Computed values

Formula & Symmetry & System & Functional & Remark & Result \\
\hline
c-Si & - & vacancy–O defect pair (V$_{Si}$–O$_{i}$), net spin 1 μB at charge +1 and 0 μB at charge 0 & DD-r²SCAN & - & mass-weighted displacement ΔQ between charge states +1 and 0 4.87 amu^½ Å; maximum atomic displacement between charge states +1 and 0 0.56 Å \\
4H-SiC & P6$_3$mc, hexagonal & interstitial N, net spin 1 μB at charge 0 and 0 μB at charge -1, in a metastable form at charge -1 & r2SCAN & - & mass-weighted displacement ΔQ between charge states 0 and -1 2.16 amu^½ Å; maximum atomic displacement between charge states 0 and -1 0.38 Å \\
monoclinic HfO2 & P21/c & Rh on Hf's site, net spin 1 μB at charge -2 and 0 μB at charge -3, in a metastable form at charge -2 & DD-r²SCAN & - & mass-weighted displacement ΔQ between charge states -2 and -3 2.81 amu^½ Å; maximum atomic displacement between charge states -2 and -3 0.21 Å \\
β-Si3N4 & P63/m & Hf on Si's site, net spin 1 μB at charge -1 and 0 μB at charge -2 & HISS & - & mass-weighted displacement ΔQ between charge states -1 and -2 2.26 amu^½ Å; maximum atomic displacement between charge states -1 and -2 0.23 Å \\
wurtzite GaN & P63mc & interstitial Ni, net spin 1 μB at charge +1 and 0 μB at charge 0 & r2SCAN & - & mass-weighted displacement ΔQ between charge states +1 and 0 3.33 amu^½ Å; maximum atomic displacement between charge states +1 and 0 0.31 Å \\
alpha-quartz SiO2 & P3221 & Pd on Si's site, net spin 1 μB at charge -1 and 0 μB at charge -2, in a metastable form at charge -1 & HISS & a lower state was found & mass-weighted displacement ΔQ between charge states -1 and -2 3.92 amu^½ Å; maximum atomic displacement between charge states -1 and -2 0.37 Å \\
InGaZnO4 & P2/m & Ag on Ga's site, with its cations ordered, net spin 1 μB at charge -1 and 0 μB at charge -2 & DD-r²SCAN & - & mass-weighted displacement ΔQ between charge states -1 and -2 3.33 amu^½ Å; maximum atomic displacement between charge states -1 and -2 0.33 Å \\